Computed values

[DFT (r2SCAN)] Si diffusion along the Σ19 (116)[1-10] symmetric tilt grain boundary in bcc W (remark: this method missed its lab check): ΔE for moving the solute from its most stable bulk W site to the segregation site (negative = downhill) = -2.26 eV